[PET-OMAD, harmonic (on a structure that the potential relaxed and DFT didn't)] BeZnSn2Sb4 (I-42m): minimum optical mode frequency at Γ from a machine-learning force field (MLFF, imaginary modes negative) = 46 1/cm, highest Γ-point phonon frequency without LO-TO splitting (machine-learning potential) = 460 1/cm, lowest vibrational wavenumber among modes that double the unit cell (machine-learned force field, negative when imaginary) = 33 1/cm, most negative phonon frequency (MLIP, 0 if no imaginary modes) = 0 1/cm, highest phonon frequency from a machine-learned interatomic potential = 466 1/cm, average vibrational frequency calculated with a machine-learned force field = 159 1/cm